Computed values

AlGa2P2As (I-4m2), pressurized to 2 GPa / WC / calculated electronic band gap: 1.38 eV
Pb3ZnS3Se (P3m1) / DFT (LDA) / calculated electronic band gap: 0.54 eV